DFT results

* LaRhSi3(100) slab [I4mm], 4.2 Å slab: PBE work function 4.07 eV
* ordered ZrSi0.5Ge0.5(100) slab [Pmn21], 9.6 Å slab: LDA work function 3.80 eV